[DFT-PBEsol] Pb₄Se₂STe [Pm, No. 6] (remark: doubtful): mean electronic relative permittivity = 12.67, long-wavelength refractive index (mean over directions) = 3.559
[DFT-PBEsol] Cs₂NaAlH₆ [Fm3̄m, No. 225]: mean electronic relative permittivity = 3.895, long-wavelength refractive index (mean over directions) = 1.974, birefringence (extraordinary less ordinary index) = 0.000
[DFT (r2SCAN)] PbCd₅Te₆ [R3, No. 146]: mean electronic relative permittivity = 7.613, long-wavelength refractive index (mean over directions) = 2.759
[DFT (r2SCAN)] CaBiS2Br [C2/m]: mean electronic relative permittivity = 5.628, long-wavelength refractive index (mean over directions) = 2.372
[DFT (r2SCAN)] NaPtPS₄ [I4/mcm, No. 140]: mean electronic relative permittivity = 4.949, long-wavelength refractive index (mean over directions) = 2.225
[DFT-PBEsol] SrAg₆F₈ [R3̄, No. 148], -1.5% uniaxial deformation along [11̄00] (remark: doubtful): mean electronic relative permittivity = 4.190, long-wavelength refractive index (mean over directions) = 2.047
[r2SCAN+D4] GaAsO₄ [I4₁/amd, No. 141]: mean electronic relative permittivity = 3.965, long-wavelength refractive index (mean over directions) = 1.991, birefringence (extraordinary less ordinary index) = 0.140
[DFT (r2SCAN)] SiO₂ [C2, No. 5]: mean electronic relative permittivity = 2.132, long-wavelength refractive index (mean over directions) = 1.460 [measured: SiO2 (phase not stated): electronic permittivity = 2.3 (square of refractive index); SiO2 (quartz): refractive index = 1.544 (white light)]
[DFT (r2SCAN)] Na₂InAlSe₃S [P1, No. 1]: mean electronic relative permittivity = 4.463, long-wavelength refractive index (mean over directions) = 2.113
[DFT-PBEsol] MgCd₃S₂Se₂ [R3m, No. 160], pressure: 4.5 GPa (remark: doubtful): mean electronic relative permittivity = 6.332, long-wavelength refractive index (mean over directions) = 2.516
[DFT-PBEsol] SrCaAg₄S₄ [C2/m, No. 12] (remark: doubtful): mean electronic relative permittivity = 7.882, long-wavelength refractive index (mean over directions) = 2.807
[DFT-PBEsol] Na2CuAg3Cl6 [C2], -1.2% biaxial strain in the (100) plane (remark: doubtful): mean electronic relative permittivity = 3.577, long-wavelength refractive index (mean over directions) = 1.891
[DFT (r2SCAN)] MgN₆ [Fddd, No. 70] (remark: doubtful: a label or description may not fit the structure that was computed): mean electronic relative permittivity = 2.269
[DFT (r2SCAN)] Au2AsPO8 [C2]: mean electronic relative permittivity = 3.934, long-wavelength refractive index (mean over directions) = 1.984
[r2SCAN+D3(BJ)-ATM] ordered BeSe₀.₅Te₀.₅ [P4̄m2, No. 115]: mean electronic relative permittivity = 6.309, long-wavelength refractive index (mean over directions) = 2.512, birefringence (extraordinary less ordinary index) = -0.002
[DFT-PBEsol] Mg₆Se₅S [P6̄2m, No. 189]: mean electronic relative permittivity = 6.555, long-wavelength refractive index (mean over directions) = 2.560, birefringence (extraordinary less ordinary index) = 0.001